DFT results

## indium gallium zinc oxide (R3m, no. 160), W$_{\mathrm{In}}$, ordered model, charge +3, no free-carrier scattering, 1e20 defects/cm³
PBEsol (partly with r2SCAN force constants) + T-matrix and Boltzmann transport results
remark: the same calculation in r2SCAN missed its lab check on dopants that give free carriers; the defect's scattering is probably a little low; the change in the bonds probably reaches beyond the atoms calculated; the real, disordered material conducts heat much less well
mean inverse phonon lifetime at 1.5 THz from defect-induced force-constant changes alone: 48 ns⁻¹
mean inverse phonon lifetime at 2 THz from defect-induced force-constant changes alone: 200 ns⁻¹